DFT results

Crystal & Space group & Case & Functional & Remark & Result \\
\hline
monoclinic TaNb4Si3 & C2/c, no. 15 & neutral point defect Nb_Ta, 32-atom cell, chemical potentials of the pure elements & SevenNet-l3i5 (machine-learned potential) & - & ΔEf -0.04 eV \\
trigonal BaMoSbO6(11-20) surface & P312, no. 149 & film thickness 5.4 Å & r2SCAN+D3(BJ)-ATM & doubtful & electronic DOS in a window of about ±0.2 eV centered on the Fermi energy 0.078 states/eV per atom \\